First-principles data

Formula  Symmetry  Functional  Remark  Magnetic moment per atom [μB per atom]
trigonal TaMoN2  P3m1  r2SCAN  -  0.00
monoclinic Cs12Br13  P2/m  r2SCAN+rVV10  -  0.00
rhombohedral Na3CuNb4O12  R-3  r2SCAN  -  0.00
monoclinic HfSiPO2N3  P2_1/c  r2SCAN  -  0.00
orthorhombic Y3Ge4  Cmcm  r2SCAN  -  0.00
Y2Pb3O2  I4/mmm  r2SCAN  -  0.00
cubic Mg4Rh4Pt3Ge6  Pm-3n  r2SCAN  -  0.00
tetragonal K8Bi3Pa5O24  P4/m  r2SCAN  -  0.00
tetragonal RbKTi4W10Bi2  P4/nmm  r2SCAN+rVV10  the magnetic order is undecided  0.11
rhombohedral La3YIr2  R-3m  r2SCAN  the magnetic order is undecided  0.10
Cu15Sb4BSe20  I-4  r2SCAN  -  0.00
rhombohedral Ba3Tb4O9  R32  r2SCAN  4f moments left out  0.00
tetragonal ScTiNi2Pt4  I4/mmm  r2SCAN  -  0.06
trigonal Lu2O2S  P-3m1  r2SCAN+rVV10  -  0.00
monoclinic AgCdGaTe3  Cm  HSEsol  -  0.00
monoclinic NaCaGd3Bi2Te2O13  C2/m  r2SCAN  the magnetic order is undecided  0.32